According to r²SCAN+rVV10, the reaction OH(surface) + HCl(g) → Cl(surface) + H2O(g) on hydroxylated α-Al2O3(0001), with 15.3 bridging OH per nm², after replacing 10.2 OH per nm² by Cl (1.37 nm² cell) (remark: not checked against measurements; a rebuilt layer, which a real surface needn't reach) has an average reaction energy from zero to this coverage of 0.45 eV and a coverage-averaged reaction energy, 5.1 nm⁻² → this coverage of 0.53 eV.

At the rev-vdW-DF2//r²SCAN+rVV10 level, the reaction Br(g) → Br(surface) on initially bare Al(111), after adsorbing 10.9 Br per nm² (0.83 nm² cell) (remark: r2SCAN+rVV10 missed its lab check; a rebuilt layer, which a real surface needn't reach) shows an average reaction energy from zero to this coverage of -3.03 eV.

According to r²SCAN+rVV10, the reaction Cl(surface) + HF(g) → F(surface) + HCl(g) on silicon (100)-(2×1) with a single chlorine on each dimer atom, after 0.8 Cl per nm² are replaced by fluorine (1.18 nm² surface cell) (remark: this method missed its lab check on metals) has an average reaction energy from zero to this coverage of -0.18 eV.

At the rev-vdW-DF2//r²SCAN+rVV10 level, the reaction HF(g) → HF(surface, split or whole) on initially bare Ge(100), with buckled dimers (p(2×2)), after adsorbing 4.7 HF per nm² (1.28 nm² cell) (remark: r2SCAN+rVV10 missed its lab check on metals; a rebuilt layer, which a real surface needn't reach) shows an average reaction energy from zero to this coverage of -1.06 eV and a coverage-averaged reaction energy, 3.1 nm⁻² → this coverage of -0.64 eV.

At the r²SCAN+rVV10 level, the reaction HBr(g) → Br(surface) + 1/2 H2(g) on initially bare NiSi(010), in the setting Pnma, whose b is the shortest axis, after adsorbing 10.6 Br per nm² (1.13 nm² cell) (remark: not checked against measurements; a rebuilt layer, which a real surface needn't reach; the starting surface has a lower form) shows an average reaction energy from zero to this coverage of -1.12 eV.

According to r²SCAN+rVV10, the reaction Cl(g) → Cl(surface) on (110) face of Mo carrying half a monolayer of O adatoms in threefold hollows with 2×1 periodicity, following adsorptive uptake of 7.2 Cl per nm² (1.12 nm² surface cell) (remark: this method missed its lab check; a rebuilt layer, which a real surface needn't reach) has an average reaction energy from zero to this coverage of -3.48 eV.

At the HSE06//r²SCAN+rVV10 level, the reaction HCl(g) → HCl(surface, split or whole) on initially adsorbate-free monoclinic HfO2(001) (restructured, HCl uptake of 0.9 molecules nm⁻²) (1.05 nm² surface cell) (remark: not checked against measurements) shows an average reaction energy from zero to this coverage of -2.51 eV.

According to rev-vdW-DF2//r²SCAN+rVV10, the reaction H(surface) + HI(g) → I(surface) + H2(g) on Si0.5Ge0.5(100)-(2×1), with one H on each dimer atom, after replacing 4.9 H per nm² by I (1.23 nm² surface cell) (remark: r2SCAN+rVV10 missed its lab check on metals; one random arrangement of the alloy) has an average reaction energy from zero to this coverage of -0.94 eV and a coverage-averaged reaction energy, 3.3 nm⁻² → this coverage of -0.79 eV.

According to r²SCAN+rVV10, the reaction 1/2 H2(g) → H(surface) on H-adsorbed AlN(10-10) (θ = 4.3 H/nm², initially adsorbate-free surface) (0.93 nm² surface cell) (remark: not checked against measurements) has an average reaction energy from zero to this coverage of -0.94 eV and a coverage-averaged reaction energy, 2.2 nm⁻² → this coverage of -1.04 eV.

According to r²SCAN+rVV10, the reaction 1/2 H2(g) → H(surface) on 4H-SiC(0001), with one H on each top Si atom, after adsorbing 6.1 H per nm² (0.98 nm² surface cell) (remark: this method missed its lab check on metals; a rebuilt layer, which a real surface needn't reach; on the hexagonally stacked one of this polytype's two terraces) has an average reaction energy from zero to this coverage of 0.20 eV and a coverage-averaged reaction energy, 4.1 nm⁻² → this coverage of -0.34 eV.

At the r²SCAN+rVV10 level, the reaction 1/2 O2(g) → O(surface) on initially bare TiN(100), after adsorbing 11.2 O per nm² (0.71 nm² cell) (remark: not checked against measurements; a rebuilt layer, which a real surface needn't reach; the slab may be too thin) shows an average reaction energy from zero to this coverage of -3.34 eV and a coverage-averaged reaction energy, 8.4 nm⁻² → this coverage of -3.01 eV.

According to HSE06//r²SCAN+rVV10, the reaction HBr(g) → HBr(surface, split or whole) on initially bare amorphous InGaZnO4, after adsorbing 6.0 HBr per nm² (1.16 nm² cell) (remark: not checked against measurements; a rebuilt layer, which a real surface needn't reach; one patch of a glass that a learned potential made) has an average reaction energy from zero to this coverage of -1.79 eV and a coverage-averaged reaction energy, 3.4 nm⁻² → this coverage of -1.19 eV.

At the rev-vdW-DF2//r²SCAN+rVV10 level, the reaction 1/2 F2(g) → F(surface) on initially bare Cu(111), after adsorbing 18.2 F per nm² (0.66 nm² cell) (remark: r2SCAN+rVV10 missed its lab check; a rebuilt layer, which a real surface needn't reach) shows an average reaction energy from zero to this coverage of -2.52 eV and a coverage-averaged reaction energy, 13.7 nm⁻² → this coverage of -2.28 eV.

At the HSE06//r²SCAN+rVV10 level, the reaction HF(g) → HF(surface, split or whole) on HF/hydroxylated m-ZrO2(-111), θ(HF) = 0.8 nm⁻², bridging OH before adsorption 4.5 nm⁻² (1.33 nm² surface cell) (remark: not checked against measurements; a rebuilt layer, which a real surface needn't reach) shows an average reaction energy from zero to this coverage of -1.67 eV.

At the RPBE//r²SCAN+rVV10 level, the reaction H2S(g) → S(surface) + H2(g) on initially bare Ni(111), after adsorbing 14.4 S per nm² (0.62 nm² cell) (remark: r2SCAN+rVV10 missed its lab check; a rebuilt layer, which a real surface needn't reach; its electronic state is in doubt) shows an average reaction energy from zero to this coverage of -0.64 eV.

At the RPBE//r²SCAN+rVV10 level, the reaction HCl(g) → HCl(surface, split or whole) on initially bare MgO(100), after adsorbing 0.7 HCl per nm² (1.41 nm² cell) (remark: not checked against measurements) shows an average reaction energy from zero to this coverage of -0.81 eV.